Calculated properties

TiWNi₆ [P-6m2, no. 187] by r2SCAN -> ε″ (interband, 0.5 eV) 37, ε″ (interband, 0.75 eV) 35, ε″ (interband, 1 eV) 39, ε″ (interband, 1.25 eV) 41, ε″ (interband, 1.5 eV) 43, ε″ (interband, 2 eV) 44
Sc₂MgRh [Immm, no. 71] by r2SCAN -> ε″ (interband, 0.5 eV) 46, ε″ (interband, 0.75 eV) 35, ε″ (interband, 1 eV) 29, ε″ (interband, 1.25 eV) 27, ε″ (interband, 1.5 eV) 21, ε″ (interband, 2 eV) 23
Ti₃GeN₂ [P6₃/mmc, no. 194] by r2SCAN -> ε″ (interband, 0.5 eV) 67, ε″ (interband, 0.75 eV) 61, ε″ (interband, 1 eV) 52, ε″ (interband, 1.25 eV) 60, ε″ (interband, 1.5 eV) 50, ε″ (interband, 2 eV) 18
LiIrSb [P4/nmm, no. 129] by r2SCAN -> ε″ (interband, 3 eV) 7.5, ε″ (interband, 5 eV) 7.6
Y₂RuZn₁₆ [R3m, no. 160] by r2SCAN -> ε″ (interband, 0.5 eV) 113, ε″ (interband, 0.75 eV) 71, ε″ (interband, 1 eV) 55, ε″ (interband, 1.25 eV) 39, ε″ (interband, 1.5 eV) 30, ε″ (interband, 2 eV) 22
FeNiGa [P3m1] by r2SCAN -> ε″ (interband, 3 eV) 12, ε″ (interband, 5 eV) 7.9
Er₂CoGa₈ [P4/mmm, no. 123] by r2SCAN -> ε″ (interband, 3 eV) 19, ε″ (interband, 5 eV) 6.8
Ni₃Ge [P6₃/mmc, no. 194] by r2SCAN -> ε″ (interband, 0.5 eV) 70, ε″ (interband, 0.75 eV) 41, ε″ (interband, 1 eV) 32, ε″ (interband, 1.25 eV) 41, ε″ (interband, 1.5 eV) 36, ε″ (interband, 2 eV) 19